Pca2_1 HfO2 (001) slab in vacuum (6 cation layers), polar axis c, 1×2 cell, with 2 × (OH⁻ added on the positive face and H⁺ added on the negative face), doped with 1 Ca for Hf and 1 O vacancy per 52 Å² cell, dopants in the middle layers; PBEsol on r²SCAN+rVV10 geometries (remark: not checked against measurements); solution energy (taking up rock-salt CaO and giving off monoclinic HfO2): -0.201 eV per Ca
a free-standing (100) film of 7 cation layers cut from rock salt (Fm-3m) MgO, 3×3 cell, bare, doped with 1 Ca for Mg per 79 Å² cell, dopants in the outermost cation layer; one-shot HSE06 on r²SCAN+rVV10 orbitals and geometries (remark: not checked against measurements); solution energy (taking up rock-salt CaO and giving off rock-salt MgO): 0.037 eV per Ca